{"formula": "IrZr6TeSe", "sg": "#190", "xc": "SOGGA", "remark": "doubtful: it includes the strain energy of another functional's geometry", "energy of mixing ΔE_mix (reference states: Zr6IrTe2 and Zr6IrSe2, both in space group P-62m) [meV per atom]": 14.01}